DD-PBE0 on HSE06 geometries run on silicon (Si), sulfur–nickel complex (S_Si–Niᵢ), charge +1, spin 1/2, about C1 symmetry, nucleus: Si with 1 S at 2.32 Å and 3 Si at 2.34 to 2.37 Å, 4.21 Å from the atom with the most spin (remark: the isotropic part lacks core polarization) finished: isotropic ²⁹Si hyperfine coupling a = -6.84 MHz, axial ²⁹Si hyperfine coupling b (A∥ = a + 2b) = -6.19 MHz
r2SCAN on HSE06 geometries run on 4H-silicon carbide, complex of a vanadium atom occupying a silicon lattice site and a carbon vacancy, 4H polytype, charge -2, spin 1/2, on the hexagonal site of C and the quasi-cubic site of Si, about Cs symmetry, nucleus: Si with 3 C at 1.91 to 1.92 Å and 1 V at 2.49 Å, 2.49 Å from the atom with the most spin (remark: the isotropic part lacks core polarization) finished: isotropic ²⁹Si hyperfine coupling a = 119 MHz, axial ²⁹Si hyperfine coupling b (A∥ = a + 2b) = 8.56 MHz